Task: estimate the PET-MAD-S 1.6 (machine-learned potential) result for ZnSiBi₂ (P3m1).
Answer: compression modulus 42 GPa

Q: What does GGA-PBEsol give for ordered SrHf₀.₅Zr₀.₅O₃ (P4/m)?
A: The compression modulus is 160 GPa.

Task: estimate the r²SCAN result for ordered Mg₀.₅Zn₀.₅O (Pmc2₁).
Answer: compression modulus 137 GPa

Task: estimate the PET-OMAD-S (machine-learned potential) result for ordered Sc₀.₆Ga₀.₄N (C2/m).
Answer: compression modulus 209 GPa

Q: What does SevenNet-0 (machine-learned potential) give for HfWN₂ (P6̄m2)?
A: The compression modulus is 286 GPa.

Q: What does PET-MAD-S 1.6 (machine-learned potential) give for PF4Br (P4/nmm)?
A: The compression modulus is 14 GPa.

Q: What does GGA-PBE give for AuCu3-type LuGa₃?
A: The compression modulus is 70 GPa.

Task: estimate the SevenNet-l3i5 (machine-learned potential) result for SrHfP2 (R-3m).
Answer: compression modulus 82 GPa